Computed values

Q: What does r2SCAN give for an Ag substitutional on Zn (AgZn) (next to 4 Mn and 8 Zn) in Zn6AuMn in P4/mmm, tetragonal (8.33% Ag-doped)?
A: The density of states within about 0.4 eV of the Fermi level is 0.291 states/eV per atom, the spin polarisation near the Fermi level is -22.73 %, the net spin moment of the cell is 6.881 μB and the largest spin moment on one atom is 3.587 μB.

Task: estimate the r2SCAN result for a neutral O vacancy (VO) in BiCu7O12 in Im-3, cubic (40 atoms per supercell).
Answer: density of states within about 0.4 eV of the Fermi level 0.422 states/eV per atom

Task: estimate the LDA result for Nb3Ta2TiC3 in R3, rhombohedral.
Answer: density of states within about 0.4 eV of the Fermi level 0.582 states/eV per atom

Task: estimate the r2SCAN result for AgBa2O3 in Immm, orthorhombic.
Answer: density of states within about 0.4 eV of the Fermi level 0.115 states/eV per atom

Q: What does LDA give for InAg6SrBa in P3m1, trigonal?
A: The density of states within about 0.4 eV of the Fermi level is 0.428 states/eV per atom.

Task: estimate the MN15-L result for InAgMg2Ba in I4mm, tetragonal.
Answer: density of states within about 0.4 eV of the Fermi level 0.744 states/eV per atom

Q: What does LDA give for the neutral Ti self-interstitial (Ti_i) in Ti6N in P-31m, trigonal (28 atoms per supercell)?
A: The density of states within about 0.4 eV of the Fermi level is 0.993 states/eV per atom.

Task: estimate the vdW-DF-cx result for Sr3Pt7Au2 in C2/m.
Answer: density of states within about 0.4 eV of the Fermi level 0.516 states/eV per atom

Q: What does HSEsol give for an As substitutional on Si (AsSi) (site 2 of 5) in Ge6Si5C in Pm, monoclinic (sublattice concentration 1/10)?
A: The density of states within about 0.4 eV of the Fermi level is 0.117 states/eV per atom.

Q: What does PBEsol give for a Pt substitutional on Pd (PtPd) (next to 2 Co, 5 Ni and 5 Pd) in Ni3Pd3Co2 in Cm, monoclinic (sublattice concentration 1/9)?
A: The density of states within about 0.4 eV of the Fermi level is 1.260 states/eV per atom, the spin polarisation near the Fermi level is -61.93 %, the net spin moment of the cell is 19.8 μB and the largest spin moment on one atom is 1.883 μB.

Q: What does BEEF-vdW give for Cu2SnTe3 in Cm?
A: The density of states within about 0.4 eV of the Fermi level is 0.216 states/eV per atom.

Q: What does r2SCAN+rVV10 give for neutral antisite Al on the Co sublattice (AlCo) in Al4Ni2CoRu in P4/mmm, tetragonal (32 atoms per supercell)?
A: The density of states within about 0.4 eV of the Fermi level is 0.286 states/eV per atom, the spin polarisation near the Fermi level is 7.72 %, the net spin moment of the cell is 3.674 μB and the largest spin moment on one atom is 1.109 μB.

Q: What does PBEsol give for neutral antisite Al on the Zn sublattice (AlZn) in AlZn in P4/nmm, tetragonal (32 atoms per supercell) (remark: doubtful)?
A: The density of states within about 0.4 eV of the Fermi level is 0.345 states/eV per atom.

Q: What does r2SCAN+D3(BJ) give for a neutral Nb vacancy (Vac_Nb) (site 4 of 4) in VNb4C2N3 in P3m1, trigonal (40 atoms per supercell)?
A: The density of states within about 0.4 eV of the Fermi level is 0.397 states/eV per atom.

Q: What does HSE06 give for a neutral Zn vacancy (VZn) (site 1 of 3) in Zn5NbZr4 in P4/mmm, tetragonal (40 atoms per supercell)?
A: The density of states within about 0.4 eV of the Fermi level is 0.478 states/eV per atom.

Task: estimate the r2SCAN result for a neutral Mg vacancy (VMg) (site 1 of 3) in NiCrMg6O8 in P4/mmm, tetragonal (32 atoms per supercell).
Answer: density of states within about 0.4 eV of the Fermi level 0.034 states/eV per atom, spin polarisation near the Fermi level 99.55 %, net spin moment of the cell 10 μB and largest spin moment on one atom 2.646 μB

Q: What does r2SCAN give for a Ni substitutional on Pd (NiPd) (site 1 of 3) in AlGa3Pd4La2 in C222, orthorhombic (sublattice concentration 1/12)?
A: The density of states within about 0.4 eV of the Fermi level is 0.630 states/eV per atom.

Task: estimate the PBEsol result for Sn2Al2Au4SrBa in Imma, orthorhombic (remark: doubtful).
Answer: density of states within about 0.4 eV of the Fermi level 0.439 states/eV per atom

Task: estimate the r2SCAN result for a Sn substitutional on Ge (SnGe) (site 2 of 3) in Nb3Ti3Ge4 in C2, monoclinic (sublattice concentration 1/12).
Answer: density of states within about 0.4 eV of the Fermi level 0.420 states/eV per atom

Q: What does r2SCAN give for a neutral N interstitial in Hf3Co2Zn3 in P31m (24-atom cell)?
A: The density of states within about 0.4 eV of the Fermi level is 0.607 states/eV per atom.

Task: estimate the BEEF-vdW result for Pd substituting for Pt (site 2 of 3) in Pt5Cu3 in R-3m (5% Pd).
Answer: density of states within about 0.4 eV of the Fermi level 0.782 states/eV per atom

Q: What does LDA give for Chevrel phase Mo6CaS8?
A: The density of states within about 0.4 eV of the Fermi level is 0.540 states/eV per atom.

Task: estimate the r2SCAN result for neutral antisite Al on the S sublattice (AlS) in AlZr3S in Cmcm, orthorhombic (30 atoms per supercell).
Answer: density of states within about 0.4 eV of the Fermi level 0.633 states/eV per atom

Q: What does PBEsol give for a Zn substitutional on Au (ZnAu) in Ga2CuAuLa in Cmme, orthorhombic (sublattice concentration 1/6)?
A: The density of states within about 0.4 eV of the Fermi level is 0.533 states/eV per atom.

Q: What does SOGGA give for a neutral Nb vacancy (VNb) (site 2 of 3) in Nb10Ge7 in P-31m, trigonal (34 atoms per supercell)?
A: The density of states within about 0.4 eV of the Fermi level is 0.559 states/eV per atom.

Q: What does optB88-vdW give for LaAgCuZn3 in P-6m2?
A: The density of states within about 0.4 eV of the Fermi level is 0.471 states/eV per atom.

Task: estimate the PBEsol result for a neutral Zn vacancy (VZn) (site 1 of 2) in Zn3CuHf4 in P4/mmm, tetragonal (32 atoms per supercell).
Answer: density of states within about 0.4 eV of the Fermi level 0.829 states/eV per atom

Q: What does r2SCAN give for MnTi9Ge7 in P1, triclinic (middle pair)?
A: The density of states within about 0.4 eV of the Fermi level is 0.637 states/eV per atom, the spin polarisation near the Fermi level is 4.87 %, the net spin moment of the cell is 3.954 μB, the largest spin moment on one atom is 3.549 μB and the interaction energy of the pair (negative for attraction) is 0.283 eV.

Q: What does PBEsol give for a neutral Co vacancy (VCo) in CuCo2Ta in P4/mmm, tetragonal (32 atoms per supercell)?
A: The density of states within about 0.4 eV of the Fermi level is 0.449 states/eV per atom.

Q: What does WC give for an In substitutional on Pd (InPd) in AlGaCu2Pd2Zr2 in P-4m2, tetragonal (25% In-doped)?
A: The density of states within about 0.4 eV of the Fermi level is 0.337 states/eV per atom.

Task: estimate the r2SCAN result for CoRh3 in P63/mmc, hexagonal.
Answer: density of states within about 0.4 eV of the Fermi level 0.972 states/eV per atom, spin polarisation near the Fermi level -14.41 % and largest spin moment on one atom 2.268 μB

Task: estimate the PBEsol result for a neutral In interstitial in Na3AuIn2 in Fd-3m (24-atom cell).
Answer: density of states within about 0.4 eV of the Fermi level 0.336 states/eV per atom